Within DFT-r2SCAN, the (10-10) surface of beta-MoSi2 [P6222] (ending in half a plane of Mo over 2 Si) is found to have an azimuthally averaged tensile surface stress of 2.2 N/m.
Within DFT-r2SCAN, the (110) facet of Rh (rhodium) [Fm-3m] (outermost layer a half layer of Rh, subsurface Rh) is found to have an azimuthally averaged tensile surface stress of 2.4 N/m.
Within DFT-r2SCAN, the (100) facet of K2MoO4 (potassium molybdate) [C2/m] (outermost layer K, subsurface O, 2 O, K and MoO) is found to have an azimuthally averaged tensile surface stress of 0.1 N/m.
Within DFT-r2SCAN, the (110) facet of titanium vanadium carbide (Ti3VC2) [Imma] (outermost layer a half layer of C, subsurface Ti) is found to have an azimuthally averaged tensile surface stress of 0.2 N/m.
Within DFT-r2SCAN, the (201) tetragonal magnesium cobalt hydride surface (outermost layer 2 H (out of CoH4), subsurface a half layer of Mg2H2, CoH2 (out of CoH4) and 2 Mg) is found to have an azimuthally averaged tensile surface stress of 0.4 N/m.
Within DFT-r2SCAN, the (110) facet of MoGa4 intermetallic [Im-3m] (outermost layer a half layer of Ga, subsurface MoGa2) is found to have an azimuthally averaged tensile surface stress of 1.5 N/m.
The (0001) surface of YNiP [P63/mmc] (ending in half a plane of Y over NiP) was studied in DFT-r2SCAN, where its azimuthally averaged tensile surface stress equals -0.2 N/m.
Within DFT-r2SCAN, the (110) facet of BaGe (barium monogermanide) [Cmcm] (outermost layer Ba, subsurface Ge) is found to have an azimuthally averaged tensile surface stress of 1.0 N/m.
Within DFT-r2SCAN, the (101) surface of Nb3B4 [Immm] (ending in B over Nb and B) is found to have an azimuthally averaged tensile surface stress of 3.0 N/m.
Within r²SCAN+rVV10, the (111) RbHgSbSe3 surface [P21/c] (outermost layer RbHgSe, subsurface Se) is found to have an azimuthally averaged tensile surface stress of 0.1 N/m.
Within DFT-r2SCAN, the (001) facet of ZrIr intermetallic [Cmcm] (outermost layer ZrIr, subsurface ZrIr) is found to have an azimuthally averaged tensile surface stress of 3.7 N/m.
Within DFT-r2SCAN, the (112) surface of D022 TaPd3 [I4/mmm] (ending in TaPd3 over TaPd3) is found to have an azimuthally averaged tensile surface stress of 2.4 N/m.